Calculated properties

Within DFT (r2SCAN), carbon at the coincidence-lattice interface of iridium (111) with the nitrogen-terminated (0001) face of WC-type TaN (interfacial solute density of one atom per 1.02 nm², 16:13 surface cells in coincidence at 13.9°, TaN side strained by 2.7% and 2.7%) (remark: not checked against measurements; an idealized interface, with no sites tried inside the TaN; the fracture surfaces are metastable) is found to have a free-surface segregation energy from an interstitial site in bulk Ir (negative if bound) (solute on the Ir fracture surface) of -2.45 eV. Within DFT (r2SCAN), H segregated to the coincidence interface between Ir(111) and TiN(001) (interfacial solute density of one atom per 1.02 nm², 16:11 surface cells in coincidence at 4.3°, TiN side strained by 3.6% and 0.3%) (remark: not checked against measurements; an idealized interface, with no sites tried inside the TiN) is found to have a free-surface segregation energy from an interstitial site in bulk Ir (negative if bound) (solute on the TiN fracture surface) of -0.79 eV.